Within HISS, a Cr substitutional on Zr in m-zirconia (net spin 1 μB at charge +1 and 2 μB at charge 0) (remark: such values missed their lab check) is found to have a vertical optical emission energy, conduction band to defect, charge +1 before capture of 3.73 eV.

F on O's site in rutile TiO2 [P42/mnm] (charge 0, spin 1/2, about Cs symmetry, nucleus: O with 3 Ti at 1.90 to 2.04 Å, 2.04 Å from the atom with the most spin) was studied in HSE, where its principal component of A(¹⁷O) with the smallest absolute value equals 0.53 MHz, its oxygen-17 hyperfine interaction tensor eigenvalue with the middle absolute value equals 4.66 MHz, its largest-magnitude principal value of the ¹⁷O hyperfine tensor equals 5.79 MHz and its core contribution to the ¹⁷O Fermi contact term equals -0.21 MHz.

A Si atom (bonded to 1 Cl at 2.07 Å and 3 Si at 2.30 to 2.37 Å; bonded to the added Cl; 0.9 Å into the Si from the interface) at a Si dangling bond (backed by three Si, a centre of the Pb family) with added Cl (charge 0; 0.2 Å into the Si from the interface) in a stack of SiO2 on Si(001) (model 3) was studied in HSE06 ΔSCF (remark: atoms' shifts narrowly missed their lab check; one small model of the interface; the frozen core made Si's shifts 12% too large in test molecules), where its Si 2p chemical shift relative to the same atom in the absence of the defect equals 0.72 eV.

Within HSE, substitutional Cl in diamond (carbon) (charge 0, spin 3/2, about C2v symmetry) (remark: the ground state is unsure) is found to have a combined contribution of all carbon atoms to the net spin magnetisation of 2.43 electrons and a combined contribution of all chlorine atoms to the net spin magnetisation of 0.57 electrons.

Within r²SCAN, an O atom (bonded to 2 In and 1 Zn; 2.83 Å from the defect) at interstitial H (charge -1; as H on metal; nearest metals In at 1.8 Å, In at 2.1 Å, Ga at 2.9 Å, In at 3.0 Å and Ga at 3.4 Å) in non-crystalline In–Ga–Zn oxide with [In]:[Ga]:[Zn] = 2:3:1 (remark: such values missed their lab check; a learned potential made the glass; usually not the lowest form at this charge) is found to have a C_Q(¹⁷O) of 5.17 MHz and an EFG tensor asymmetry of 0.27.

Within r²SCAN, an In atom (bonded to 5 O; 3.35 Å from the defect) at an O vacancy holding one H (charge -1; as H on metal; the missing O was bonded to 1 In and 3 Ga; nearest metals Ga at 1.5 Å, Ga at 2.1 Å, Ga at 2.1 Å, In at 2.3 Å and In at 3.5 Å) in amorphous In-Ga-O with In:Ga = 1:5 (remark: not checked against measurements; a learned potential made the glass; metals trap two of the electrons, and in HSE06 such forms are almost never as stable as charge +1; without the cell's charged background, about 0.2 eV higher per unit of positive charge; with the core hole its sign may differ) is found to have an initial-state ΔBE(In 1s) vs. the In mean in the defect-free film of -0.22 eV and an initial-state contribution to the In 1s binding energy shift, referenced to the same atom with no defect present of 0.05 eV.

gaseous VO2Cl (name: chlorodioxovanadium) was studied in B2GP-PLYP-D3(BJ)//ωB97X-D3(BJ) (remark: not checked against measurements; the double hybrid and the other functionals disagree), where its vertical photodetachment energy of the anion equals 2.40 eV.

The etch step F2(g) → F (on a further Si and a further Si) + F (on a further Si), with the surface's Si-Si parted (the first reaction of F2 near the Ge-Si back bond of (*Si)GeF3; once the site has reacted with 2 F2; Ge in place of the reacting Si atom) on Si(100)-(2×1), with one F on each dimer atom (1.18 nm² cell) was studied in r2SCAN+rVV10 (remark: the saddle may be that of another motion), where its F–F distance at the saddle point, bond broken by the reaction equals 1.40 Å and its minimum possible magnitude of the TS imaginary frequency equals 50 1/cm.